| Compound | Symmetry | System | Method | Remark | Electronic DOS per atom at the Fermi energy (smearing applied, Fermi energy in the bandgap) [states/(eV atom)] |
|---|---|---|---|---|---|
| trimolybdenum silicide | Pm-3n, cubic | unsupported Ø 0.59 nm nanowire with [111] axial orientation, made, 16 atoms/cell, cell formula Mo12Si4 | PBEsol + non-self-consistent spin-orbit coupling on rescaled r²SCAN geometries | functionals differ widely on its moments | 0.418 |